Calculations on the Ag-Cu-Al compound AgCuAl2 in P4mm with LDA yield a DOS within ~0.4 eV of EF of 0.369 states/eV per atom.